When an adlayer of NiCp on Si-terminated NiSi2(111) (1.54 nm² surface supercell) is calculated with rev-vdW-DF2 (remark: not checked against measurements; at best metastable in rev-vdW-DF2), the average formation energy per adsorbate with respect to solid Ni, CH4 gas and H2 gas, 3.3 adsorbates/nm² is 5.01 eV and the average formation energy per adsorbate with respect to solid Ni, CH4 gas and H2 gas, 5.9 adsorbates/nm² is 6.09 eV.
When BH/Cu(111) (0.9 nm² surface supercell) is calculated with optB88-vdW//rev-vdW-DF2 (remark: lies above a mixture of thinner and denser layers in rev-vdW-DF2), the E_form per adsorbate (mean, 4.4 nm⁻², reference states BH3(g), H2(g)) is -0.90 eV, the E_form per adsorbate (mean, 8.9 nm⁻², reference states BH3(g), H2(g)) is -0.90 eV and the E_form per adsorbate (mean, 13.3 nm⁻², reference states BH3(g), H2(g)) is -0.86 eV.
We ran PBE0-D3(BJ)//ωB97X-D3(BJ) on the gas-phase dissociation V(OMe) → V + OCH3 (remark: not checked against measurements; a ground state's spin is unsure) and found that its dissociation energy at 0 K is 4.13 eV.
When B20 AlPt is calculated with optB88-vdW//rev-vdW-DF2, the formation enthalpy at 298 K including harmonic vibrational contributions is -1.051 eV atom⁻¹.
We ran ωB97X-D3(BJ) on gaseous Co(allyl)⁺ (doublet, cation of: (allyl)cobalt) and found that its ZPE is 1.904 eV.
When the gas-phase reaction In(iPr)Cl2 → InHCl2 + propene is calculated with PBE0-D3(BJ) (remark: not checked against measurements), the ΔH_rxn at 298 K is 109.2 kJ/mol and the reaction entropy at 298 K and 1 bar is 160 J/(mol K).
We ran PBE0-D3(BJ)//ωB97X-D3(BJ) on the polar dissociation of an isolated SOF2 molecule to SF2⁺ and O⁻ by electron impact (remark: not checked against measurements) and found that its thermochemical threshold at 0 K is 14.04 eV.
We ran DFT-r2SCAN on an O atom (bonded to 1 Ga and 2 Zn at 1.84 to 1.97 Å) in amorphous In-Ga-Zn oxide (In:Ga:Zn = 1:2:1) (defect-free, quenched sample 2) (remark: such values missed their lab check; a learned potential made the glass) and found that its C_Q (e²qQ/h) of ¹⁷O is 5.16 MHz and its η (EFG) is 0.52.